compound & symmetry & theory & remark & E_form [eV per atom] \\
\hline
Ga3PSb2 & P3m1, no. 156 & r2SCAN & doubtful: it includes the strain energy of another functional's geometry & -0.25 \\